Computed values

UCa2K3Se6 (C2/m) by r2SCAN+rVV10 => average K Bader charge 0.80 e, average Ca Bader charge 1.50 e, average U Bader charge 2.05 e, average Se Bader charge -1.24 e
CdHgAgY (F-43m) by r2SCAN meta-GGA => DOS at E_F with SOC 0.42 per eV per atom
Sn5Ag3Ba2 (P-4m2) by r2SCAN meta-GGA => average atomic basin volume of barium from Bader analysis 29.4 Å3, average atomic basin volume of silver from Bader analysis 24.8 Å3, average atomic basin volume of tin from Bader analysis 31.1 Å3
Na5C3N6 (Im-3m) by r2SCAN meta-GGA => formation energy from the elements -0.45 eV atom⁻¹
In2AuCa3 (P4/mmm) by r2SCAN meta-GGA => plasma energy 5.78 eV, Fermi-surface rms average of v_F 7.90 ×10⁵ m/s, figure of merit ρ_0λ 12.7 ×10⁻¹⁶ Ω m², lowest free-carrier plasma energy 5.74 eV, plasma frequency along the direction where it is highest 5.80 eV, ρ × λ (best axis) 12.5 ×10⁻¹⁶ Ω m²
GaZn2PtLa (Imm2) by r2SCAN meta-GGA => single-crystal elastic constant C11 128 GPa, single-crystal elastic constant C12 62.4 GPa, single-crystal elastic constant C13 92.0 GPa, single-crystal elastic constant C22 130 GPa, single-crystal elastic constant C23 81.4 GPa, single-crystal elastic constant C33 119 GPa
CsMoSbO6 (Ima2) by HSE06 hybrid DFT => calculated energy band gap 3.88 eV
MoWTe4 (P-6m2) by r2SCAN shifted to the HSE06 gap + spin-orbit coupling => n_o(589 nm) 4.85, RI at 589 nm (along c) 3.93